First-principles data

Calculations on the tungsten impurity at a Σ13 (431)/[-111] symmetric tilt grain boundary in face-centered cubic copper (sitting substitutionally on Cu positions, solute excess counted as 1.02 solute atoms per nm²) with r²SCAN yield a d$_{min}$(W-Cu) of 2.54 angstrom, a Bader charge q$_{B}$ of the W impurity of 0.62 e and an expansion normal to the boundary relative to the clean boundary of 0.02 angstrom.